MACE-MPA-0 (machine-learned potential) run on orthorhombic Mn2Fe3Pt4Ni3 in Amm2, no. 38, uniaxial [001] strain of +3% finished: strain-induced change in total energy = 7.731 meV/atom, tension-positive uniaxial stress = 5.800 GPa
DFT-PBEsol run on monoclinic ordered GaP0.375As0.375Sb0.25 in Pm, no. 6, sheared by +5.4% between the [001] and [010] axes finished: strain-induced change in total energy = 7.015 meV/atom, shear component of the stress tensor = 1.793 GPa
PET-OMat-S (machine-learned potential) run on Fe2Co3Pt in Cmmm, -0.8% biaxial strain in the (100) plane finished: strain-induced change in total energy = 1.890 meV/atom, average in-plane stress (σ_xx + σ_yy)/2 (tensile > 0) = -3.142 GPa
DFT-PBEsol run on SrPd2As2 in I4/mmm, +3% biaxial strain in the (001) plane, other dimensions held finished: strain-induced change in total energy = 18.79 meV/atom, average in-plane stress (σ_xx + σ_yy)/2 (tensile > 0) = 5.093 GPa
DFT-PBEsol run on zincblende gallium(III) nitride in F-43m, no. 216, uniaxial [111] strain of +1% finished: strain-induced change in total energy = 1.238 meV/atom, tension-positive uniaxial stress = 3.608 GPa
DFT (LDA) run on cubic ordered CdSe0.75S0.25 in Pm-3m, no. 221, (001)-plane biaxial strain: +2% finished: strain-induced change in total energy = 7.619 meV/atom, average in-plane stress (σ_xx + σ_yy)/2 (tensile > 0) = 2.733 GPa
GFN1-xTB (tight binding) run on rhombohedral bismuth(III) telluride (Bi2Te3) in R-3m, no. 166, (0001)-plane biaxial strain: +0.75% finished: strain-induced change in total energy = 0.459 meV/atom, average in-plane stress (σ_xx + σ_yy)/2 (tensile > 0) = 0.306 GPa
PET-OMat-S (machine-learned potential) run on orthorhombic yttrium monoaluminate (YAlO3) in Pnma, no. 62, uniaxial [001] strain of +2%, laterally clamped finished: strain-induced change in total energy = 4.535 meV/atom, tension-positive uniaxial stress = 6.864 GPa
DFT-PBEsol run on trigonal ordered In0.5Ga0.5N in P3m1, no. 156, under biaxial strain of +2% in the (0001) plane, other dimensions fixed finished: strain-induced change in total energy = 10.32 meV/atom, average in-plane stress (σ_xx + σ_yy)/2 (tensile > 0) = 6.532 GPa
DFT (LDA) run on trigonal Al3PAsSb in P3m1, no. 156, under biaxial strain of -4.5% in the (0001) plane, other dimensions fixed finished: strain-induced change in total energy = 55.04 meV/atom, average in-plane stress (σ_xx + σ_yy)/2 (tensile > 0) = -8.890 GPa
PBE+D3 run on rhombohedral Sb in R-3m, +2.4% biaxial strain in the (0001) plane, other dimensions held finished: strain-induced change in total energy = 13.08 meV/atom, average in-plane stress (σ_xx + σ_yy)/2 (tensile > 0) = 2.655 GPa
RPBE+D3 run on tetragonal ordered Mg0.5Hg0.5I2 in P-4m2, no. 115, (001)-plane biaxial strain: +1.5% finished: strain-induced change in total energy = 1.107 meV/atom, average in-plane stress (σ_xx + σ_yy)/2 (tensile > 0) = 0.285 GPa
PET-OMAD-S (machine-learned potential) run on orthorhombic Sc2InAl3N6 in Amm2, no. 38, (001)-plane biaxial strain: +1% finished: strain-induced change in total energy = 2.113 meV/atom, average in-plane stress (σ_xx + σ_yy)/2 (tensile > 0) = 3.346 GPa
PET-OMAD-S (machine-learned potential) run on MnWCoNi in Fmmm, +1.5% biaxial strain in the (001) plane, other dimensions held finished: strain-induced change in total energy = 10.19 meV/atom, average in-plane stress (σ_xx + σ_yy)/2 (tensile > 0) = 9.134 GPa
MACE-MPA-0 (machine-learned potential) run on rhombohedral GaAlO3 in R-3, no. 148, (0001)-plane biaxial strain: +0.75% finished: strain-induced change in total energy = 1.577 meV/atom, average in-plane stress (σ_xx + σ_yy)/2 (tensile > 0) = 3.575 GPa
PET-MAD-S 1.6 (machine-learned potential) run on rhombohedral ordered AlP0.5As0.5 in R3m, no. 160, (0001)-plane biaxial strain: -2.4% finished: strain-induced change in total energy = 13.84 meV/atom, average in-plane stress (σ_xx + σ_yy)/2 (tensile > 0) = -4.383 GPa
GFN1-xTB (tight binding) run on monoclinic PdNi3Si4 in Pm, no. 6, uniaxial [001] strain of +2.4% (remark: doubtful: it relaxed to a cell whose proportions differ from the given one's by over 8%) finished: strain-induced change in total energy = 1.586 meV/atom, tension-positive uniaxial stress = 1.379 GPa
GFN1-xTB (tight binding) run on rhombohedral ordered Si0.5Ge0.3Sn0.2 in R3m, no. 160, (0001)-plane biaxial strain: +1.5% finished: strain-induced change in total energy = 3.984 meV/atom, average in-plane stress (σ_xx + σ_yy)/2 (tensile > 0) = 1.736 GPa
DFT-PBEsol run on trigonal ordered Cd0.5Zn0.5Se in P3m1, no. 156, uniaxial [1-100] strain of -3%, laterally clamped finished: strain-induced change in total energy = 6.436 meV/atom, tension-positive uniaxial stress = -2.520 GPa
CHGNet 0.3.0+D3(BJ) (machine-learned potential) run on trigonal ordered W0.5Mo0.5S0.5Se1.5 in P3m1, no. 156, (0001)-plane biaxial strain: +1% finished: strain-induced change in total energy = 2.520 meV/atom, average in-plane stress (σ_xx + σ_yy)/2 (tensile > 0) = 2.249 GPa
rigid-ion Morse (force field) run on monoclinic ordered Ge0.25Si0.75O2 in C2/m, no. 12, (010)-plane biaxial strain: +1% finished: strain-induced change in total energy = 2.134 meV/atom, average in-plane stress (σ_xx + σ_yy)/2 (tensile > 0) = 3.850 GPa
MACE-MPA-0 (machine-learned potential) run on monoclinic titanium orthosilicate (TiSiO4) in P2, no. 3, (001)-plane biaxial strain: +1.2% finished: strain-induced change in total energy = 0.613 meV/atom, average in-plane stress (σ_xx + σ_yy)/2 (tensile > 0) = 0.509 GPa
SevenNet-l3i5 (machine-learned potential) run on orthorhombic ordered Hf0.5Zr0.5O2 in Cmmm, no. 65, under biaxial strain of -3% in the (001) plane, other dimensions fixed finished: strain-induced change in total energy = 33.35 meV/atom, average in-plane stress (σ_xx + σ_yy)/2 (tensile > 0) = -14.58 GPa
SevenNet-l3i5 (machine-learned potential) run on MnFe3 in P4/mmm, -1% biaxial strain in the (110) plane (remark: doubtful: it relaxed to a cell whose proportions differ from the given one's by over 8%) finished: strain-induced change in total energy = 0.577 meV/atom, average in-plane stress (σ_xx + σ_yy)/2 (tensile > 0) = -0.828 GPa